ScNi2Ga [Fm-3m], neutral Ni-on-Sc antisite, 32-atom cell, from the pure elements
functional: MACE-MPA-0 (machine-learned potential)
formation energy E_f: 1.56 eV

rhombohedral Zr₂VAl₃ [R3̄m, No. 166], neutral Zr vacancy, supercell size: 24 atoms, reference: pure elements
functional: GGA-PBEsol
formation energy E_f: 3.17 eV

monoclinic SrCa₂YSe₄ [P2/m, No. 10], neutral Ca vacancy (site 2 of 2), supercell size: 32 atoms, reference: pure elements
functional: HSE06 hybrid DFT
remark: doubtful: it includes the strain energy of another functional's geometry
formation energy E_f: 1.67 eV

tetragonal CaPt₂B₂C [I4/mmm, No. 139], neutral B vacancy, supercell size: 30 atoms, reference: pure elements
functional: optB88-vdW
remark: doubtful: it includes the strain energy of another functional's geometry
formation energy E_f: 2.82 eV

YInAl2N4 [I-4], neutral Y vacancy, 40-atom cell, from the pure elements
functional: HSE06 hybrid DFT
remark: doubtful: it includes the strain energy of another functional's geometry
formation energy E_f: 8.96 eV

monoclinic SrPb₂O₂Cl₂ [C2/m, No. 12], neutral Pb on the Sr site, supercell size: 28 atoms, reference: pure elements
functional: r2SCAN meta-GGA
remark: doubtful: it includes the strain energy of another functional's geometry
formation energy E_f: 4.23 eV

tetragonal FrLiWO₄ [I4̄, No. 82], neutral Li on the W site, supercell size: 28 atoms, reference: pure elements
functional: GGA-PBEsol
formation energy E_f: 13.50 eV

trigonal Au₃Ag₂In₄ [P3m1, No. 156], neutral In on the Au site (next to 4 Ag and 4 In), supercell size: 36 atoms, reference: pure elements
functional: optB88-vdW
remark: doubtful: it includes the strain energy of another functional's geometry
formation energy E_f: 0.66 eV

tetragonal IrCuIn₄ [P4/mmm, No. 123], neutral Ir vacancy, supercell size: 24 atoms, reference: pure elements
functional: HSE06 hybrid DFT
remark: doubtful: it includes the strain energy of another functional's geometry
formation energy E_f: 1.15 eV

rhombohedral HfZrCS [R3m, No. 160], neutral Zr vacancy, supercell size: 28 atoms, reference: pure elements
functional: r²SCAN+SOC
remark: doubtful: it includes the strain energy of another functional's geometry
formation energy E_f: 4.69 eV

Ga2Ti2O7 [P21/c], neutral O vacancy (site 1 of 4), 44-atom cell, from the pure elements
functional: r2SCAN meta-GGA
remark: doubtful: it includes the strain energy of another functional's geometry
formation energy E_f: 5.65 eV

tetragonal Ag₃GaTe₄ [I4̄2m, No. 121], neutral Te vacancy, supercell size: 32 atoms, reference: pure elements
functional: r2SCAN meta-GGA
formation energy E_f: 1.09 eV